DFT results

When the gas-phase reaction SiI4 + NH3 → SiI3(NH2) + HI is calculated with ωB97M-V//PBE0-D3(BJ), the reaction enthalpy at 298 K is 6.4 kJ/mol, the Gibbs energy of reaction at 298 K and 1 bar is -1 kJ/mol, the Gibbs energy of reaction at 500 K and 1 bar is -8 kJ/mol and the Gibbs energy of reaction at 700 K and 1 bar is -16 kJ/mol.

When the gas-phase reaction CH2CHCHCHCCH → CH2CHCCCCH + H2 is calculated with r2SCAN-D4//PBE0-D3(BJ) (remark: not checked against measurements), the reaction enthalpy at 298 K is 171.0 kJ/mol.

We ran optB88-vdW//PBE0-D3(BJ) on the gas-phase reaction SiBr2I2 → SiBr2 + I2 (remark: not checked against measurements) and found that its reaction enthalpy at 298 K is 241.9 kJ/mol.

When the gas-phase reaction cyclo[C(CH2CH3)CH2CH2CHCHCH] → cyclo[C(CH2CH3)CH2CHCHCHCH] + H is calculated with RPBE//PBE0-D3(BJ) (remark: not checked against measurements), the reaction enthalpy at 298 K is 280.3 kJ/mol.

When the abstraction MoBr4(g) + SiH3(g) → MoBr3(g) + SiH3Br(g) is calculated with r2SCAN-D4//ωB97X-D3(BJ) (remark: the same calculation in ωB97M-V missed its lab check on transition metals' reaction enthalpies), the reaction enthalpy at 298 K is -78.6 kJ/mol.

We ran r2SCAN-D4//PBE0-D3(BJ) on the gas-phase reaction SeH(OiPr) → SeH(OH) + propene (remark: not checked against measurements) and found that its reaction enthalpy at 298 K is 77.3 kJ/mol.

When the gas-phase oxidative addition Ir(C2H4)Cp + NH3 → IrH(C2H4)(NH2)Cp is calculated with r2SCAN-D4//ωB97X-D3(BJ) (remark: the same calculation in ωB97M-V missed its lab check on transition metals' reaction enthalpies), the reaction enthalpy at 298 K is -82.2 kJ/mol.

We ran rev-vdW-DF2//PBE0-D3(BJ) on the gas-phase reaction Al(C2H5)Cl2 → AlCl2 + C2H5 (remark: not checked against measurements) and found that its reaction enthalpy at 298 K is 303.0 kJ/mol.

When the gas-phase reaction cyclo[C(CH2CH3)CH2CH2CH2CH2CH] → cyclo[C(CHCH2)CH2CH2CH2CH2CH] + H2 is calculated with r2SCAN+rVV10//PBE0-D3(BJ) (remark: not checked against measurements), the reaction enthalpy at 298 K is 112.2 kJ/mol.

When the gas-phase reaction Al(EtCp)Cl2 → AlCl2 + EtCp is calculated with r2SCAN+rVV10//PBE0-D3(BJ) (remark: not checked against measurements), the reaction enthalpy at 298 K is 317.5 kJ/mol.

When the gas-phase ligand exchange BBr3 + AlH3 → BHBr2 + AlH2Br is calculated with CCSD(T)//ωB97X-D3(BJ) (remark: not checked against measurements), the reaction enthalpy at 298 K is -100.3 kJ/mol.

When the gas-phase reaction Si(CH3)3(NHSi(CH3)3) + SiF(OH)(OSiH3)2 → Si(CH3)3(OSiF(OSiH3)2) + Si(CH3)3(NH2) (second reactant: a molecular model of a silanol beside a fluoride; surface modeled: silica) is calculated with PW6B95-D3(BJ)//ωB97X-D3(BJ) (remark: not checked against measurements), the reaction enthalpy at 298 K is -61.7 kJ/mol.